DFT results

formula & symmetry & functional & result & experiment \\
\hline
ClH$_2$LaS$_2$ & P2$_1$/m & r2SCAN+rVV10 & calculated density 3.46 g/cm3; formation energy ΔE$_{cp}$ relative to the most competing phases -8 meV per atom; cohesive energy E$_c$ 4.17 eV per atom & - \\
Ba$_{16}$O$_{48}$PtSr$_7$U$_8$ & I4/mmm & PBEsol & calculated density 6.81 g/cm3 & - \\
TaNb2Sn & P4/nmm & r2SCAN & calculated density 10.56 g/cm3; formation energy ΔE$_{cp}$ relative to the most competing phases 180 meV per atom; cohesive energy E$_c$ 6.02 eV per atom; D(E$_F$) 0.93 per eV per atom & - \\
C$_{27}$SmTa$_{26}$ & Cm & r2SCAN & calculated density 13.89 g/cm3; formation energy ΔE$_{cp}$ relative to the most competing phases 116 meV per atom; D(E$_F$) 0.31 per eV per atom & - \\
Sr4LaBiSe4 & I4/m & r2SCAN & calculated density 5.20 g/cm3; formation energy ΔE$_{cp}$ relative to the most competing phases 54 meV per atom; cohesive energy E$_c$ 4.46 eV per atom & - \\
CoGa$_2$Mg & P2$_1$/c & r2SCAN & calculated density 6.22 g/cm3; formation energy ΔE$_{cp}$ relative to the most competing phases -14 meV per atom; cohesive energy E$_c$ 3.25 eV per atom; D(E$_F$) 0.14 per eV per atom & - \\
Nb$_3$O$_{26}$SbTi$_8$ & P2/m & r2SCAN+U & calculated density 4.09 g/cm3; formation energy ΔE$_{cp}$ relative to the most competing phases 47 meV per atom & - \\
BiLuNa$_2$Te$_4$ & P2/c & r2SCAN+rVV10 & calculated density 6.25 g/cm3; formation energy ΔE$_{cp}$ relative to the most competing phases 6 meV per atom; cohesive energy E$_c$ 3.49 eV per atom & - \\
BaPbZr$_6$ & Cmcm & PBEsol & calculated density 7.07 g/cm3; formation energy ΔE$_{cp}$ relative to the most competing phases 55 meV per atom; D(E$_F$) 1.05 per eV per atom & - \\
Pt$_7$ReRu$_8$Sc$_{15}$V & R3m & PBEsol & calculated density 9.89 g/cm3; formation energy ΔE$_{cp}$ relative to the most competing phases 82 meV per atom; D(E$_F$) 0.24 per eV per atom & - \\
Pt$_5$Si$_4$ & P2$_1$/m & LDA & calculated density 13.52 g/cm3; formation energy ΔE$_{cp}$ relative to the most competing phases 21 meV per atom; D(E$_F$) 0.26 per eV per atom & - \\
Al$_2$FeNi & R$\bar{3}$m & r2SCAN & calculated density 5.93 g/cm3; cohesive energy E$_c$ 4.55 eV per atom; D(E$_F$) 0.417 per eV per atom & - \\
Co3Al2Si & P-3m1 & r2SCAN & calculated density 6.53 g/cm3; formation energy ΔE$_{cp}$ relative to the most competing phases 3 meV per atom; cohesive energy E$_c$ 4.86 eV per atom; D(E$_F$) 0.32 per eV per atom & - \\
SiN & Pnnm & r2SCAN & calculated density 2.80 g/cm3; cohesive energy E$_c$ 5.71 eV per atom & SiN (phase not stated): density = 3.17 g/cm³ (silicocyanogen, (Si2N2)x) \\
SnH6C2P2O6 & P63 & r2SCAN+rVV10 & calculated density 2.44 g/cm3; formation energy ΔE$_{cp}$ relative to the most competing phases -6 meV per atom; cohesive energy E$_c$ 4.63 eV per atom & - \\
CsScTe$_2$ & I4/mcm & r2SCAN+rVV10 & calculated density 4.53 g/cm3; formation energy ΔE$_{cp}$ relative to the most competing phases 117 meV per atom; cohesive energy E$_c$ 3.87 eV per atom & - \\
CuO$_2$Ra & P4/mmm & r2SCAN+U & calculated density 8.26 g/cm3 & - \\
Rb3CaIO6 & R-3c & r2SCAN & calculated density 4.28 g/cm3; formation energy ΔE$_{cp}$ relative to the most competing phases -33 meV per atom; cohesive energy E$_c$ 3.69 eV per atom & - \\
AgCdCuSe$_4$Sn & I$\bar{4}$ & r2SCAN+rVV10 & calculated density 5.77 g/cm3; formation energy ΔE$_{cp}$ relative to the most competing phases 24 meV per atom; cohesive energy E$_c$ 3.25 eV per atom & - \\
Nb$_2$O$_5$ (niobium pentoxide) & I4mm & r2SCAN & calculated density 4.43 g/cm3; formation energy ΔE$_{cp}$ relative to the most competing phases 16 meV per atom; cohesive energy E$_c$ 6.74 eV per atom & Nb2O5 (phase not stated): density = 4.55 g/cm³, cohesive energy = 6.79 eV per atom \\
Al$_{20}$Li$_2$Mg & I4mm & r2SCAN & calculated density 2.56 g/cm3; formation energy ΔE$_{cp}$ relative to the most competing phases 19 meV per atom; cohesive energy E$_c$ 3.35 eV per atom; D(E$_F$) 0.33 per eV per atom & - \\
HfTiO$_4$ (hafnium titanate) & P2$_1$/c & r2SCAN & calculated density 7.09 g/cm3; formation energy ΔE$_{cp}$ relative to the most competing phases 39 meV per atom; cohesive energy E$_c$ 7.26 eV per atom & HfTiO4 (Pbcn): density = 7.21 g/cm³ \\
Li$_3$TaO$_4$ (lithium orthotantalate) & I$\bar{4}$3m & r2SCAN & calculated density 5.95 g/cm3; formation energy ΔE$_{cp}$ relative to the most competing phases -25 meV per atom; cohesive energy E$_c$ 5.72 eV per atom & - \\
TiSi8N12 & P21/m & r2SCAN & calculated density 3.24 g/cm3; formation energy ΔE$_{cp}$ relative to the most competing phases 45 meV per atom; cohesive energy E$_c$ 6.02 eV per atom & - \\
BiCsLiNa & P$\bar{3}$m1 & r2SCAN+rVV10 & calculated density 4.41 g/cm3; formation energy ΔE$_{cp}$ relative to the most competing phases 40 meV per atom; cohesive energy E$_c$ 2.05 eV per atom & - \\
MoNbO$_4$ & P$\bar{1}$ & r2SCAN & calculated density 6.14 g/cm3; formation energy ΔE$_{cp}$ relative to the most competing phases 15 meV per atom; cohesive energy E$_c$ 6.37 eV per atom & - \\
Se$_3$SiTl$_2$ & P$\bar{1}$ & r2SCAN+rVV10 & calculated density 6.53 g/cm3; formation energy ΔE$_{cp}$ relative to the most competing phases -7 meV per atom; cohesive energy E$_c$ 3.49 eV per atom & density = 6.49 g/cm³ (triclinic, X-ray density) \\
Al$_2$Hf$_8$In$_2$N$_5$ & R$\bar{3}$m & r2SCAN & calculated density 11.29 g/cm3; formation energy ΔE$_{cp}$ relative to the most competing phases 67 meV per atom; cohesive energy E$_c$ 6.34 eV per atom; D(E$_F$) 0.24 per eV per atom & - \\
NaBiO3 & Pn-3 & r2SCAN & calculated density 6.09 g/cm3; formation energy ΔE$_{cp}$ relative to the most competing phases 68 meV per atom; cohesive energy E$_c$ 3.58 eV per atom & NaBiO3 (R-3): density = 6.5 g/cm³ (given as relative density) \\
orthorhombic silver chromate & - & r2SCAN & calculated density 5.74 g/cm3; formation energy ΔE$_{cp}$ relative to the most competing phases -54 meV per atom; cohesive energy E$_c$ 4.11 eV per atom & density = 5.63 g/cm³ (298 K) \\
Hf$_7$N$_8$Rb & R$\bar{3}$m & r2SCAN & calculated density 11.89 g/cm3; formation energy ΔE$_{cp}$ relative to the most competing phases 28 meV per atom; cohesive energy E$_c$ 6.98 eV per atom & - \\
tetragonal CaSiF6 & P4/nmm & r2SCAN & calculated density 2.85 g/cm3; cohesive energy E$_c$ 5.16 eV per atom & CaSiF6 (phase not stated): density = 2.66 g/cm³ (291 K) \\